DFT results

A sheet of Hf3S4Se2 was studied in GGA-PBEsol, where its electron affinity equals 5.13 eV.
Within r²SCAN, As substituting for Se (As_Se) in ordered PbSe0.5Te0.5 (space group P-1) (substituted fraction x = 1/8) is found to have a mean distance from the doped site to its 6 nearest neighbours of 3.017 Å.
Within PBE+D3(BJ), a 2D sheet of WS2 (space group P63/mmc) (4-layer slab) is found to have a hole mass (harmonic mean over directions) of 0.631 m_e.
Within GGA-PBE, W2AlN (space group P63/mmc) (remark: without LO-TO splitting) is found to have a top optical phonon of 577 cm⁻¹.
Within HSE06@PBE, InGaO3 (space group R3c) is found to have a calculated band gap of 3.31 eV. As measured, InGaO3 (β-Ga2O3 type, C2/m) has a band gap of 3.3 eV (approximate).
Within GGA-PBE, neutral interstitial S (S_i) in CdS (space group I-4m2) (Cd-rich chemical potentials, 32 atoms per supercell, biaxial ε_∥ = +2% in (001)) is found to have a defect formation energy of 2.74 eV.
Within SevenNet-l3i5 (machine-learned potential), a neutral P monovacancy (V_P) in GaP (Ga-rich limit, 32-atom supercell) is found to have a defect formation energy of 1.78 eV.
Within GGA-PBE, the (001) facet of rutile HfO2 (thickness t = 8.0 Å) is found to have an ionization potential of 5.21 eV.
Within HSE06@PBE, Al substituting for Ga (Al_Ga) (site 2 of 2) in InGa2N3 (space group P63mc) (substituted fraction x = 1/12) is found to have a calculated widest gap near the Fermi level of 1.721 eV and a calculated gap between filled and empty levels of 1.721 eV.
Within GGA-PBE, Ni substituting for Co (Ni_Co) (site 2 of 2) in TaWCo6 (space group P-6m2) (biaxial ε_∥ = +0.75% on (0001), 16.7% Ni) is found to have a density of states within about 0.4 eV of the Fermi level of 0.842 states/eV per atom.
The (010) surface of brannerite-type CdV2O6 (space group C2/m) (7.1 Å film) was studied in HSEsol, where its electron affinity equals 4.45 eV.
Within HSE06@PBE, the (001) facet of high-temperature clinoenstatite (MgSiO3) (thickness t = 9.9 Å) is found to have an ionization potential of 7.55 eV.
Within optB88-vdW, Pb6SeS5 (space group C2/m) (remark: doubtful: it includes the strain energy of another functional's geometry) is found to have an energy of formation of -0.72 eV per atom.
Within GGA-PBE, substitutional B (B_Si) in Si (substituted fraction x = 1/32) is found to have a substitution energy of 0.66 eV.
Within PET-OMat-S (machine-learned potential), La substituting for Ba (La_Ba) in Ba2TiNbO6 (space group P4/mmm) (substituted fraction x = 1/6) is found to have a substitution energy of -0.54 eV.
Within GGA-PBEsol, the (001) facet of keatite (SiO2) (space group P43212) (thickness t = 4.6 Å) is found to have a surface energy of 1.46 J/m². Experimentally, SiO2 (amorphous) has a mean surface energy of 0.26 J/m² (296 K, total surface energy (enthalpy), heat of solution).